CCSD(T)//ωB97X-D3(BJ) run on gas-phase ion-pair formation e⁻ + PH2(OMe) → PH2⁻ + OCH3⁺ (rearranged) + e⁻ (remark: not checked against measurements) finished: thermochemical threshold energy at 0 K = 9.30 eV
B2GP-PLYP-D3(BJ)//ωB97X-D3(BJ) run on gas-phase dissociative ionization e⁻ + BMe(NMe2) → B(NMe2) + CH3⁺ + 2 e⁻ (remark: not checked against measurements) finished: thermochemical threshold energy at 0 K = 12.69 eV
r2SCAN-D4//ωB97X-D3(BJ) run on ionizing electron–ScCl3(PH3) collision producing ScCl3 + PH3⁺ + 2e in the gas phase (remark: not checked against measurements) finished: thermochemical threshold energy at 0 K = 10.58 eV
B2GP-PLYP-D3(BJ)//ωB97X-D3(BJ) run on the gas-phase dissociative electron attachment e⁻ + AlMe2(Me-amd) → AlMe(Me-amd)⁻ + CH3, Me-amd: N,N'-dimethylacetamidinato (remark: not checked against measurements) finished: thermochemical threshold energy at 0 K = 3.29 eV